Computed values

Q: What does r²SCAN on HSE06 geometries give for the Rh_i defect in silicon (charge 0, spin 1/2, about C2v symmetry, nucleus: Si with 4 Si at 2.35 to 2.36 Å, 4.53 Å from the atom with the most spin, mean of 4 alike) (remark: sensitive to the k-mesh)?
A: The net spin on the atom (in its Voronoi cell) is 0.017 electrons.